DFT results

Q: What does rev-vdW-DF2 give for D022 tantalum trialuminide (I4/mmm, tetragonal)?
A: The formation enthalpy at 298 K including harmonic vibrational contributions is -0.312 eV atom⁻¹.

Task: estimate the r²SCAN+rVV10 result for a vacuum-separated ZrO2 (-111) slab containing 5 cation layers and constructed from the monoclinic structure (space group P21/c) (4 substitutional (NH)_O per 44 Å² of each surface) (remark: not checked against measurements).
Answer: ⟨M–N⟩ bond length of 4-coordinated surface N atoms 2.14 angstrom, mean QTAIM charge of surface N with 4 nearest-neighbour cations -1.69 e, average bond length of surface NH bridging 3 metal atoms 2.27 angstrom, average Bader charge of surface NH bonded to 3 cations -1.25 e, average bond length of surface NH2 bridging 2 metal atoms 2.33 angstrom and average Bader charge of surface NH2 bonded to 2 cations -0.65 e

Task: estimate the DFT (r2SCAN) result for a W vacancy next to an O dopant on a Se site (VW–OSe) in 2H-tungsten diselenide (P6_3/mmc, hexagonal) (2H polytype, at the measured lattice, charge 0, Cs symmetry, atom: the defect's O, with 2 W as neighbours) (remark: the ground state's spin is unsure).
Answer: on-site force constant along the stiffest axis (all other atoms fixed) 20.1 eV/Å², self-force constant along the middle principal axis with the rest of the lattice frozen 11.4 eV/Å² and on-site IFC (softest axis, other atoms fixed) 5.49 eV/Å²

Q: What does hybrid DFT (HSE06) give for the Σ17 STGB with boundary plane (530) and tilt axis [001] in cubic-diamond Si (remark: not checked against measurements)?
A: The grain boundary formation energy is 0.638 J/m^2.

Q: What does PBE0-D3(BJ) give for the gas-phase reaction BMe2(O2CH) → BHMe2 + CO2 (remark: not checked against measurements)?
A: The single-step enthalpy barrier at 298 K is 133.4 kJ mol⁻¹ and the entropy change from reactants to transition state at 298 K and 1 bar, one step is 13 J/(mol K).

Q: What does LAK + Landauer transport give for B at the Σ3 (111)[1-10] symmetric tilt grain boundary (coherent twin) in fcc Cu (interstitial, 6.02 solute atoms per nm²) (remark: the same calculation in r2SCAN missed its lab check on pure metals' clean boundaries; the solute hardly binds there; the solute's site lies off the boundary plane; may not be converged)?
A: The excess specific resistance relative to the clean boundary is 0.301 fΩ m², the specific resistance is 0.327 fΩ m², the average probability of electron reflection is 26.7 % and the ballistic Landauer conductance per unit area is 0.8178 ×10¹⁵ S/m².

Q: What does r²SCAN+rVV10 give for the etch step (*O)3SiF + PF5(g) → (*O)2SiF2 + *OPF4 (PF5 breaking the Si-O back bond) on α-cristobalite SiO2(101) surface with 4.9 single silanols/nm² (simulation box with 1.63 nm² in-plane area) (remark: this method missed its lab check on barriers)?
A: The E_act (adsorbed reactants → TS) is 1.06 eV, the transition-state energy relative to the separated reactants is 0.74 eV, the Ea,rev is 0.35 eV and the overall Ea (max. rise from any state to a later state) is 1.06 eV.

Task: estimate the ωB97M-V/SMD//B3LYP-D4 result for the reaction of the silicon oxynitride model cluster Si(NH2)3-OSiH3 with HF and H3O⁺ in water to break the Si–O bond (3 additional explicit water molecules, 1 M preassociated etchant, associative pathway) (remark: this method missed its lab check).
Answer: reactant complex (RC) electronic energy relative to infinitely separated reactants -97.5 kJ mol⁻¹, E_elec rel. to isolated reactants (TS1, Si-F formation, 2 × H transfer) -89.1 kJ mol⁻¹, ΔE_elec of the first intermediate (adduct) vs. separated reactants -139.5 kJ mol⁻¹, Eel(TS2, 2 H transfers) − Eel(separated reactants) -136.6 kJ mol⁻¹, ΔEel(separated reactants → adduct IM2) -198.4 kJ mol⁻¹ and ΔEel(TS3, Si–O formation) vs. separated reactants -166.6 kJ mol⁻¹

Q: What does ωB97M-V//ωB97X-D3(BJ) give for the gas-phase dissociation C6H5Cl⁺ → C6H4Cl (SMILES Clc1[c]cccc1) + H⁺ (parent molecule: chlorobenzene) (remark: not checked against measurements)?
A: The 0 K dissociation energy is 9.46 eV.

Q: What does r²SCAN ΔSCF give for the metal atom (of those within 4 Å) whose 1s level changes most at an O vacancy (charge +2) in a-In2O3 (remark: not checked against measurements; a learned potential made the glass; without the cell's charged background, about 0.2 eV higher per unit of positive charge; some sites aren't minima in HSE06; some sites include a lasting rearrangement of the glass)?
A: The In 3d BE shift vs. the defect-free film's In mean (average of 16 In sites) is 0.39 eV, the min. ΔBE(In 3d) (16 In sites, vs. mean In BE of the defect-free film) is -0.17 eV, the highest In 3d core-level shift among 16 In sites, relative to the mean In 3d binding energy of the defect-free film is 0.81 eV, the mean shift in In 3d core-electron binding energy (ΔCEBE) across the 3 sites whose first coordination shell is 4 O, measured from the In average in the defect-free film is 0.33 eV and the mean shift in In 3d core-electron binding energy (ΔCEBE) across the 13 sites whose first coordination shell is 5 O, measured from the In average in the defect-free film is 0.40 eV.

Q: What does ωB97M-V/C-PCM//B3LYP-D4 give for the aqueous cleavage of the Ga-O bond of [Ga(OH)3-OSi(OH)3]⁻ (a cluster model of a silicate of Ga) by water (pure-water hydrolysis, 3 explicit water molecules added) (remark: this method missed its lab check; includes the metal's uptake of water; the metal may hold too few waters; forms with a further bridge, which can be much lower, were left out)?
A: The G(reactant complex) − G(separated reactants) at 25 °C is -9.7 kJ mol⁻¹, the free energy change from the separate reactants to the Ga-O bond-breaking transition state at 25 °C is 68.0 kJ mol⁻¹ and the Gibbs free energy change from the separated reactants to the product complex at 25 °C is 5.2 kJ mol⁻¹.

Q: What does r²SCAN ΔSCF give for a C dopant on an O site next to a C dopant on an O site (CO–CO) in ordered Hf0.5Zr0.5O2 (Pc, monoclinic) (polar orthorhombic phase, Hf and Zr in alternate (001) planes, charge +2, on the O site with 2 Hf at 2.04 to 2.13 Å and 1 Zr at 2.17 Å and the O site with 2 Hf at 2.04 to 2.14 Å and 1 Zr at 2.17 Å, atom: Hf with 5 O at 1.96 to 2.16 Å and 2 C at 2.29 to 2.31 Å, 2.3 Å from the defect) (remark: such values missed their lab check, which had only other elements; the frozen core may make Hf's shifts 10 to 20% too large)?
A: The ΔBE(Hf 4f) vs. defect-free bulk is 0.16 eV, the Hf 4f BE shift due to initial-state effects, relative to the perfect lattice is 0.22 eV and the final-state contribution to the Hf 4f core-level shift relative to the perfect crystal is -0.06 eV.

Q: What does LAK on r²SCAN geometries give for an H atom (neighbours Zn at 1.72 Å (which has 4 O), In at 2.13 Å (6 O); nearest O at 2.17 and 2.52 Å) with the most spin in its sphere at interstitial H (charge 0; as H on metal; nearest metals Zn at 1.7 Å, In at 2.1 Å, In at 2.7 Å, In at 3.1 Å and Ga at 3.3 Å) in a-InGaZnO4 (remark: a learned potential made the glass; the structure isn't a minimum in HSE06; this form is never the stable one in HSE06)?
A: The A_iso(¹H) is 751 MHz, the ¹H hyperfine coupling tensor principal component (smallest in magnitude) is 750 MHz, the middle eigenvalue of the ¹H hyperfine matrix (ordered by magnitude) is 750 MHz and the principal value of A(¹H) with the largest magnitude is 754 MHz.

Q: What does ωB97X-D3(BJ) give for gaseous ZrCl3(NEtMe)⁺ (doublet, cation of: trichloro(ethylmethylamido)zirconium)?
A: The zero-point energy EZP is 3.078 eV.

Q: What does scalar-relativistic PBE0 give for a single gas-phase pair of neutral He and Ti atoms (lowest-lying state found, measured from the free-atom dissociation limit) (remark: not checked against measurements)?
A: The interatomic potential energy U(r) at r = 1.2 Å is 5.648 eV, the interatomic potential energy U(r) at r = 1.3 Å is 3.573 eV, the interatomic potential energy U(r) at r = 1.4 Å is 2.230 eV, the interatomic potential energy U(r) at r = 1.5 Å is 1.402 eV, the interatomic potential energy U(r) at r = 1.6 Å is 0.902 eV and the interatomic potential energy U(r) at r = 1.8 Å is 0.433 eV.

Task: estimate the PBE0-D3(BJ) result for the gas-phase reaction Al(iPr-amd)(CH3)2 → Al(CH3CH(CH3)NC(CH3)NCHCH3)(CH3)2 + CH3 (iPr-amd: N,N'-diisopropylacetamidinate) (remark: not checked against measurements).
Answer: molar enthalpy of reaction at 298 K 307.3 kJ mol⁻¹ and ΔS at 298 K and 1 bar 184 J/(mol K)